1. CsK2Tl2H5 (No. 12): DFT-PBEsol (remark: without LO-TO splitting) highest zone-center phonon frequency 774 cm-1
2. NaNbO3 (No. 161): DFT (r2SCAN) highest zone-centre vibration of the computed cell 916.4 cm⁻¹
3. Hf2Zn (No. 139): DFT (r2SCAN) formation energy -0.2 eV/atom
4. Y2SnTe4 (No. 12): DFT-PBEsol volume 34 Å³/atom